Computed values

## HfNb$_{14}$Ti (Cmmm)
r2SCAN results
color coordinate L*: 78
CIELAB red-green coordinate a*: 3
yellowness (b*): 0.00
C*: 3

## CuMnSb$_{2}$ (P-3m1)
r2SCAN results
color coordinate L*: 86
CIELAB red-green coordinate a*: -3
yellowness (b*): 6
C*: 7

## Ta2NbZn (P21/m)
r2SCAN results
color coordinate L*: 78
CIELAB red-green coordinate a*: 2
yellowness (b*): 3
C*: 4

## Ga$_{5}$Ge$_{2}$Y$_{4}$ (P2/m)
r2SCAN results
color coordinate L*: 75
CIELAB red-green coordinate a*: 2
yellowness (b*): -2
C*: 3